compound  symmetry  theory  mixing enthalpy with respect to Pm3̄m Pt₃Sn and Pm3̄m Pt₃Pb [meV/atom]
Pt₁₂SnPb₃  Im3̄m, no. 229  PBEsol  0.830